Calculated properties

crystal	symmetry	system	theory	remark	result
Zr$_3$TaNb$_8$	R3m	+1% (10$\bar{1}$0) biaxial strain, out-of-plane dimension fixed	HSE06	-	density of electronic states g(E) within roughly 0.4 eV on either side of the Fermi level 1.325 states/eV per atom; E$_{strained}$ − E$_{unstrained}$ 3.924 meV per atom; direction-averaged in-plane stress σ$_{ip}$ (positive for tension) 3.067 GPa
Ti$_3$Se$_4$	P6$_3$/m	-	SCAN+rVV10	-	density of electronic states g(E) within roughly 0.4 eV on either side of the Fermi level 0.537 states/eV per atom
VPt$_2$Al$_4$	R$\bar{3}$m	-	r2SCAN	not the ground state	density of electronic states g(E) within roughly 0.4 eV on either side of the Fermi level 0.393 states/eV per atom; largest atomic spin magnetic moment 2.320 Bohr magnetons
NbMoW2Ru4Co8	I4mm	at 2.5 GPa	r2SCAN	-	density of electronic states g(E) within roughly 0.4 eV on either side of the Fermi level 0.775 states/eV per atom
GeSc$_2$S$_2$Te$_2$	Pmm2	under 0.5 GPa	r2SCAN	doubtful	density of electronic states g(E) within roughly 0.4 eV on either side of the Fermi level 0.075 states/eV per atom
MoWTl$_2$O$_8$	Immm	-	r2SCAN	-	density of electronic states g(E) within roughly 0.4 eV on either side of the Fermi level 0.296 states/eV per atom
Al	R$\bar{3}$m	-	LDA	-	density of electronic states g(E) within roughly 0.4 eV on either side of the Fermi level 0.239 states/eV per atom
MnSnSb$_2$O$_8$	Cmmm	-	rMS-RPBEl	not the ground state	density of electronic states g(E) within roughly 0.4 eV on either side of the Fermi level 0.158 states/eV per atom; electron spin polarization in an energy window around E$_F$ 86.30 %; largest atomic spin magnetic moment 4.387 Bohr magnetons
Ga2AlN2P	P63mc	-	r2SCAN+rVV10	-	density of electronic states g(E) within roughly 0.4 eV on either side of the Fermi level 0.052 states/eV per atom
Mo$_2$WVSe$_5$Te$_3$	Pm	under 1.5 GPa	mBEEF	doubtful: the average over energy may be far from the value at the Fermi level itself, and can even change the other way	density of electronic states g(E) within roughly 0.4 eV on either side of the Fermi level 0.404 states/eV per atom
AmSb	R-3m	-	LDA	-	density of electronic states g(E) within roughly 0.4 eV on either side of the Fermi level 2.317 states/eV per atom; largest atomic spin magnetic moment 6.139 Bohr magnetons
Sc$_3$FeS$_6$	R$\bar{3}$	-	PBEsol	-	density of electronic states g(E) within roughly 0.4 eV on either side of the Fermi level 0.385 states/eV per atom; electron spin polarization in an energy window around E$_F$ -86.28 %; G$_{Hill}$ 25.18 GPa; VRH Young's modulus 68.45 GPa; elastic modulus C$_{11}$ 105.0 GPa; elastic modulus C$_{12}$ 54.53 GPa
La$_4$Pb$_3$	R$\bar{3}$	-	PBEsol	-	density of electronic states g(E) within roughly 0.4 eV on either side of the Fermi level 0.910 states/eV per atom; G$_{Hill}$ 19.31 GPa; VRH Young's modulus 50.70 GPa; elastic modulus C$_{11}$ 72.76 GPa; elastic modulus C$_{12}$ 37.62 GPa; elastic modulus C$_{13}$ 34.90 GPa
Ti$_2$SnMoS$_8$	Pmm2	-	LDA	-	density of electronic states g(E) within roughly 0.4 eV on either side of the Fermi level 0.571 states/eV per atom
Ru5Ni2Si2Ge2	P3m1	on the lattice of Co5Ni2Si2Ge2	LDA	-	density of electronic states g(E) within roughly 0.4 eV on either side of the Fermi level 0.671 states/eV per atom
Fe$_7$V$_6$	R$\bar{3}$m	-	PBEsol	doubtful	density of electronic states g(E) within roughly 0.4 eV on either side of the Fermi level 1.348 states/eV per atom; electron spin polarization in an energy window around E$_F$ -3.23 %; largest atomic spin magnetic moment 0.882 Bohr magnetons
Sr$_4$In$_2$Zn$_6$Sn$_3$Ge$_5$	Fmm2	-	HISS	doubtful	density of electronic states g(E) within roughly 0.4 eV on either side of the Fermi level 0.138 states/eV per atom
In$_7$Pb$_5$	Pmm2	ε$_{biax}$ = +2.25% in the (001) plane	PBEsol	-	density of electronic states g(E) within roughly 0.4 eV on either side of the Fermi level 0.487 states/eV per atom; direction-averaged in-plane stress σ$_{ip}$ (positive for tension) 0.590 GPa
Nb3SnS5Se3	P3m1	at 2 GPa	GFN1-xTB (tight binding)	-	density of electronic states g(E) within roughly 0.4 eV on either side of the Fermi level 0.853 states/eV per atom
Pt$_4$ZnO$_8$	R$\bar{3}$m	-	WC	-	density of electronic states g(E) within roughly 0.4 eV on either side of the Fermi level 0.417 states/eV per atom
Hf$_4$CoNi$_3$Si$_4$	Pmm2	in the V$_4$CoNi$_3$Si$_4$ lattice	HSE06	-	density of electronic states g(E) within roughly 0.4 eV on either side of the Fermi level 0.260 states/eV per atom
Mg$_2$In$_4$AlZnSn$_4$	I222	-	LDA	doubtful	density of electronic states g(E) within roughly 0.4 eV on either side of the Fermi level 0.373 states/eV per atom
C$_4$N$_5$S$_3$	P$\bar{1}$	under 4 GPa	r2SCAN-L	-	density of electronic states g(E) within roughly 0.4 eV on either side of the Fermi level 0.154 states/eV per atom
HfTiZr$_2$O$_2$	P1	under 4.5 GPa	WC	-	density of electronic states g(E) within roughly 0.4 eV on either side of the Fermi level 0.383 states/eV per atom
Ir$_2$CoZn	C2/m	120° spin spiral	BLYP	-	density of electronic states g(E) within roughly 0.4 eV on either side of the Fermi level 1.337 states/eV per atom; largest atomic spin magnetic moment 1.384 Bohr magnetons
CrCoPt$_6$	P4mm	+2% (001) biaxial strain, out-of-plane dimension fixed	PBEsol	-	density of electronic states g(E) within roughly 0.4 eV on either side of the Fermi level 1.353 states/eV per atom; largest atomic spin magnetic moment 2.751 Bohr magnetons; E$_{strained}$ − E$_{unstrained}$ 19.53 meV per atom; direction-averaged in-plane stress σ$_{ip}$ (positive for tension) 10.27 GPa
Sr6TaS8	Fm-3m	-	LDA	-	density of electronic states g(E) within roughly 0.4 eV on either side of the Fermi level 0.400 states/eV per atom
TiNiCo$_6$	I4/mmm	-	PBEsol	-	density of electronic states g(E) within roughly 0.4 eV on either side of the Fermi level 1.197 states/eV per atom; electron spin polarization in an energy window around E$_F$ -45.13 %; largest atomic spin magnetic moment 1.330 Bohr magnetons; E$_{MCA}$ (positive: easy axis, negative: easy plane) 0.001 meV per atom; magnetocrystalline anisotropy energy per unit volume (positive values favor an easy axis) 0.009 MJ/m³; atomic orbital magnetic moment (most magnetic element) 0.063 Bohr magnetons
PtNiAl$_2$	Pm$\bar{3}$m	-	HSE06	-	density of electronic states g(E) within roughly 0.4 eV on either side of the Fermi level 0.281 states/eV per atom
FeCoAl$_2$	P4/mmm	P4/mmm atomic arrangement with 67% mixed pairs	BEEF-vdW	-	density of electronic states g(E) within roughly 0.4 eV on either side of the Fermi level 0.752 states/eV per atom; electron spin polarization in an energy window around E$_F$ -33.77 %; largest atomic spin magnetic moment 0.467 Bohr magnetons
IrO$_2$	Pa$\bar{3}$	under 10 GPa	r2SCAN	-	density of electronic states g(E) within roughly 0.4 eV on either side of the Fermi level 0.606 states/eV per atom
W$_4$Ge$_3$Si$_5$	Cm	ε$_{biax}$ = +3.6% in the (010) plane	PBEsol	-	density of electronic states g(E) within roughly 0.4 eV on either side of the Fermi level 0.229 states/eV per atom; E$_{strained}$ − E$_{unstrained}$ 54.18 meV per atom; direction-averaged in-plane stress σ$_{ip}$ (positive for tension) 15.76 GPa